Simulation summary

- Fr3NaBr4 [Cmmm, no. 65]: r²SCAN+rVV10 conduction-band density-of-states effective mass 0.35 m_0, effective density of states in the conduction band at 300 K 5.3e+18 cm^-3, energy of the next conduction band above the lowest one 1.10 eV, effective mass of a hole (m*h) 1.8 m_0, mdh* 7.5 m_0, NV (300 K) 5.2e+20 cm^-3
- Ag3(AsF6)Br2 [C2/m]: DFT (r2SCAN) conduction-band density-of-states effective mass 0.44 m_0, effective density of states in the conduction band at 300 K 7.3e+18 cm^-3, energy of the next conduction band above the lowest one 2.30 eV, effective mass of a hole (m*h) 1.2 m_0, mdh* 1.6 m_0, NV (300 K) 5e+19 cm^-3
- Yb3O4Br [Cmcm, no. 63]: DFT (r2SCAN) conduction-band density-of-states effective mass 7.7 m_0, effective density of states in the conduction band at 300 K 5.4e+20 cm^-3, E(next same-spin CB) − E(lowest CB) 0.00 eV, energy separation to the opposite-spin conduction band minimum 3.74 eV, effective mass of a hole (m*h) 4.3 m_0, mdh* 3.7 m_0
- RbCmS2 [P63/mmc]: r²SCAN+rVV10 conduction-band density-of-states effective mass 1.0 m_0, effective density of states in the conduction band at 300 K 2.6e+19 cm^-3, E(next same-spin CB) − E(lowest CB) 0.00 eV, effective mass of a hole (m*h) 1.0 m_0, mdh* 2.3 m_0, NV (300 K) 8.9e+19 cm^-3
- UGeO4 [I41/a]: r²SCAN+U conduction-band density-of-states effective mass 21 m_0, effective density of states in the conduction band at 300 K 2.5e+21 cm^-3, E(next same-spin CB) − E(lowest CB) 0.08 eV, effective mass of a hole (m*h) 49 m_0, mdh* 25 m_0, NV (300 K) 3e+21 cm^-3
- SnP2S6 [R3, no. 146]: r²SCAN+rVV10 conduction-band density-of-states effective mass 0.52 m_0, effective density of states in the conduction band at 300 K 9.4e+18 cm^-3, energy of the next conduction band above the lowest one 2.20 eV, effective mass of a hole (m*h) 1.2 m_0, mdh* 4.6 m_0, NV (300 K) 2.5e+20 cm^-3
- PbZrS3 [Pnma]: DFT (r2SCAN) conduction-band density-of-states effective mass 2.0 m_0, effective density of states in the conduction band at 300 K 7.2e+19 cm^-3, energy of the next conduction band above the lowest one 0.00 eV, effective mass of a hole (m*h) 1.2 m_0, mdh* 1.9 m_0, NV (300 K) 6.3e+19 cm^-3
- Bi2FeGaO6 [Cm, no. 8]: r²SCAN+U conduction-band density-of-states effective mass 0.42 m_0, effective density of states in the conduction band at 300 K 6.7e+18 cm^-3, E(next same-spin CB) − E(lowest CB) 0.35 eV, effective mass of a hole (m*h) 1.3 m_0, mdh* 1.7 m_0, NV (300 K) 5.8e+19 cm^-3
- Rb3AcBi2S6 [C2/m]: r²SCAN+rVV10 conduction-band density-of-states effective mass 1.1 m_0, effective density of states in the conduction band at 300 K 3.1e+19 cm^-3, energy of the next conduction band above the lowest one 0.76 eV, effective mass of a hole (m*h) 2.5 m_0, mdh* 4.9 m_0, NV (300 K) 2.7e+20 cm^-3
- Rb2AuSb [Cmcm, no. 63]: r²SCAN+rVV10 conduction-band density-of-states effective mass 0.44 m_0, effective density of states in the conduction band at 300 K 7.4e+18 cm^-3, energy of the next conduction band above the lowest one 0.36 eV, effective mass of a hole (m*h) 2.2 m_0, mdh* 2.8 m_0, NV (300 K) 1.2e+20 cm^-3
- Rb3Nd2TbS6 [C2/m, no. 12]: r²SCAN+rVV10 conduction-band density-of-states effective mass 1.3 m_0, effective density of states in the conduction band at 300 K 3.9e+19 cm^-3, energy of the next conduction band above the lowest one 0.37 eV, effective mass of a hole (m*h) 0.92 m_0, mdh* 1.8 m_0, NV (300 K) 6e+19 cm^-3
- K2HgO2 [I4/mmm, no. 139]: DFT (r2SCAN) conduction-band density-of-states effective mass 3.5 m_0, effective density of states in the conduction band at 300 K 1.7e+20 cm^-3, energy of the next conduction band above the lowest one 1.83 eV, effective mass of a hole (m*h) 4.6 m_0, mdh* 8.5 m_0, NV (300 K) 6.2e+20 cm^-3
- K3Bi2NpS6 [C2/m, no. 12]: r²SCAN+rVV10 conduction-band density-of-states effective mass 1.5 m_0, effective density of states in the conduction band at 300 K 4.8e+19 cm^-3, E(next same-spin CB) − E(lowest CB) 0.43 eV, effective mass of a hole (m*h) 43 m_0, mdh* 12 m_0, NV (300 K) 1e+21 cm^-3
- Ba3SrPa2O9 [C2]: DFT (r2SCAN) conduction-band density-of-states effective mass 21 m_0, effective density of states in the conduction band at 300 K 2.4e+21 cm^-3, energy of the next conduction band above the lowest one 0.01 eV, effective mass of a hole (m*h) 2.7 m_0, mdh* 5.3 m_0, NV (300 K) 3.1e+20 cm^-3
- LaCdAsO [P4/nmm, no. 129]: DFT (r2SCAN) conduction-band density-of-states effective mass 0.59 m_0, effective density of states in the conduction band at 300 K 1.1e+19 cm^-3, energy of the next conduction band above the lowest one 0.00 eV, effective mass of a hole (m*h) 0.44 m_0, mdh* 1.4 m_0, NV (300 K) 4.3e+19 cm^-3
- K3SrMn2Cl9 [P-3m1, no. 164]: r²SCAN+U+rVV10 conduction-band density-of-states effective mass 0.79 m_0, effective density of states in the conduction band at 300 K 1.8e+19 cm^-3, E(next same-spin CB) − E(lowest CB) 0.07 eV, effective mass of a hole (m*h) 7.6 m_0, mdh* 16 m_0, NV (300 K) 1.5e+21 cm^-3
- bartelkeite (PbFeGe3O7(OH)2·H2O): r²SCAN+U conduction-band density-of-states effective mass 0.97 m_0, effective density of states in the conduction band at 300 K 2.4e+19 cm^-3, E(next same-spin CB) − E(lowest CB) 0.00 eV, mdh* 30 m_0, NV (300 K) 4e+21 cm^-3, energy separation to the next valence band of the same spin 0.00 eV
- NaSmP2S6 [P21/c]: DFT (r2SCAN) conduction-band density-of-states effective mass 4.8 m_0, effective density of states in the conduction band at 300 K 2.6e+20 cm^-3, energy of the next conduction band above the lowest one 0.00 eV, effective mass of a hole (m*h) 2.4 m_0, mdh* 5.2 m_0, NV (300 K) 3e+20 cm^-3
- alpha-PbO2-type MnF2: r²SCAN+U conduction-band density-of-states effective mass 0.52 m_0, effective density of states in the conduction band at 300 K 9.4e+18 cm^-3, E(next same-spin CB) − E(lowest CB) 1.83 eV, effective mass of a hole (m*h) 9.7 m_0, mdh* 16 m_0, NV (300 K) 1.6e+21 cm^-3
- Rb3LiNp2S6 [C2/m]: r²SCAN+rVV10 conduction-band density-of-states effective mass 11 m_0, effective density of states in the conduction band at 300 K 8.8e+20 cm^-3, E(next same-spin CB) − E(lowest CB) 0.04 eV, effective mass of a hole (m*h) 20 m_0, mdh* 14 m_0, NV (300 K) 1.4e+21 cm^-3
- C11H6ClMnO4S [P-1, no. 2]: r²SCAN+rVV10 conduction-band density-of-states effective mass 9.1 m_0, effective density of states in the conduction band at 300 K 6.9e+20 cm^-3, energy of the next conduction band above the lowest one 0.35 eV, mdh* 19 m_0, NV (300 K) 2.1e+21 cm^-3, energy offset between the first and second valence bands 0.02 eV
- CaAl2Si6O16 [P1, no. 1]: DFT (r2SCAN) conduction-band density-of-states effective mass 0.57 m_0, effective density of states in the conduction band at 300 K 1.1e+19 cm^-3, energy of the next conduction band above the lowest one 1.32 eV, effective mass of a hole (m*h) 10 m_0, mdh* 15 m_0, NV (300 K) 1.5e+21 cm^-3
- LiSbTeO6 [P-31c]: DFT (r2SCAN) conduction-band density-of-states effective mass 0.45 m_0, effective density of states in the conduction band at 300 K 7.7e+18 cm^-3, energy of the next conduction band above the lowest one 0.79 eV, effective mass of a hole (m*h) 4.1 m_0, mdh* 7.4 m_0, NV (300 K) 5.1e+20 cm^-3
- rhombohedral BiFeO3 [R3c, no. 161]: r²SCAN+U conduction-band density-of-states effective mass 3.9 m_0, effective density of states in the conduction band at 300 K 1.9e+20 cm^-3, E(next same-spin CB) − E(lowest CB) 0.09 eV, effective mass of a hole (m*h) 1.8 m_0, mdh* 6.8 m_0, NV (300 K) 4.4e+20 cm^-3